Within PBEsol, GeC2P4 [No. 224] is found to have a V/N of 64.3 Å³ per atom.
β-Ga2Se3 [Cc] (+5.4% shear strain between [100] and [010]) was studied in GLLB-SC, where its effective mass of electrons equals 0.18 m_e.
Within PBEsol, LaBi2O4Cl [P4/mmm] is found to have an effective mass of electrons of 0.27 m_e.
Within PBEsol, ScNi2Si3 [No. 139] is found to have a density of states within about 0.4 eV of the Fermi energy of 0.475 states/eV per atom.
Mn3Co4Ga [No. 123] was studied in r2SCAN, where its largest single-site spin moment (m_max) equals 3.113 μB.
Within vdW-DF-C09, Ti5In2 [C2/m] (-2% uniaxial strain along [001]) is found to have a density of states within about 0.2 eV of the Fermi energy of 1.062 states/eV per atom.
TaW2Al5 [P4/mmm] was studied in optB88-vdW, where its V/N equals 15.7 Å³ per atom.
H2TeAsF5 [No. 4] was studied in LDA (remark: doubtful: the cells may differ in a second way, such as a distortion that only some of them made, so their differences needn't come from the stated change), where its E_form equals -1.53 eV/atom.
Within LDA, CsHI2 [No. 140] (uniaxial ε_[100] = -1.5%, ε⊥ = 0) is found to have a calculated bandgap energy of 3.52 eV.
TaTiW2 [No. 221] was studied in TPSS (remark: doubtful: it includes the strain energy of another functional's geometry), where its E_form equals 0.02 eV/atom.
Within HSE06, Ag4Ba2SrCaBi4 [No. 12] is found to have a calculated bandgap energy of 0.00 eV.
Ag6Cu [R-3] was studied in r2SCAN, where its elastic stiffness c33 equals 170.6 GPa, its elastic stiffness c44 equals 24.83 GPa, its VRH Poisson's ratio equals 0.381, its longitudinal sound speed in the polycrystalline material equals 3.784 km/s, its polycrystalline transverse sound velocity equals 1.657 km/s and its ΘD (elastic) equals 218.7 K.
Ir3Ge7-type Mo3Sb7 (uniaxial strain ∥ [001]: -1%) was studied in PET-OMat-S (machine-learned potential), where its V/N equals 22.5 Å³ per atom.
Within SCAN, VHf2NbO8 [No. 35] is found to have a largest single-site spin moment (m_max) of 1.810 μB.
Within SevenNet-l3i5 (machine-learned potential), Ca4Ag3Ge [No. 166] (remark: without LO-TO splitting) is found to have a top zone-centre optical mode of 172 1/cm.
Ti2MoWAg6Al6 [No. 69] (uniaxial strain ∥ [010]: +2.4%) was studied in PBEsol, where its lattice parameter along the a axis equals 8.089 Å, its b equals 8.408 Å, its cell parameter along the c axis equals 15.06 Å, its crystallographic density Dx equals 7.680 g/cm^3, its mean nearest-neighbour (NN) spacing equals 2.729 Å and its min. Al–1NN distance equals 2.683 Å.
Within r²SCAN+D3(BJ), In4Se5S3 [No. 8] (ordered Cm structure with 52% unlike-atom pairs) is found to have a V/N of 24.8 Å³ per atom.
Within RS-DDH, Cs3SbF6 [R3] is found to have a calculated min. direct gap of 7.667 eV.
Within MACE-MPA-0 (machine-learned potential), Ca2CrAs3 [No. 2] is found to have a V/N of 23.1 Å³ per atom.
Within r2SCAN, MgTa2S4 [No. 44] is found to have a V/N of 18.3 Å³ per atom.
TiCu3 [No. 221] was studied in PBEsol (remark: doubtful), where its elastic stiffness c11 equals 160.6 GPa.
Cs3H2F [Cmmm] was studied in WC, where its calculated bandgap energy equals 2.28 eV.
Within PBEsol+SOC, Ce3Te4 [No. 220] is found to have a net magnetization of 0.52 μB per atom.
TiMoReS6 [No. 8] was studied in r²SCAN+rVV10, where its V/N equals 18.1 Å³ per atom.
Within MS-PBEl, Ag9Cu [C2/m] is found to have a density of states within about 0.2 eV of the Fermi energy of 0.250 states/eV per atom.
Hf3Ga2 [No. 127] was studied in HSE06 (remark: doubtful: it includes the strain energy of another functional's geometry), where its E_form equals -0.49 eV/atom.
Within r²SCAN+D3(BJ), Hf2ZrS5Se [P3m1] is found to have a V/N of 22.8 Å³ per atom.
SrNiCl6 [No. 148] was studied in M06-SX, where its calculated min. direct gap equals 2.419 eV.
Within LDA, AuSnSb [No. 156] is found to have a density of states within about 0.2 eV of the Fermi energy of 0.447 states/eV per atom and a mean Fermi velocity ⟨vF⟩ of 11.02 10⁵ m/s.
Within r²SCAN+D3(BJ), LaCe2Sn3Bi6 [No. 12] (uniaxial strain ∥ [010]: +3%) is found to have a density of states within about 0.4 eV of the Fermi energy of 1.389 states/eV per atom.
Within r2SCAN, CaNaAuGeS4 [C2] (-1.5% biaxial strain in the (010) plane) is found to have a harmonic average of the effective mass of holes over crystal directions of 0.903 m_e, a strain energy of 2.873 meV per atom and an average in-plane normal stress (+ tensile, − compressive) of -1.295 GPa.
RuSi2 [No. 71] was studied in PBEsol, where its V/N equals 13.8 Å³ per atom.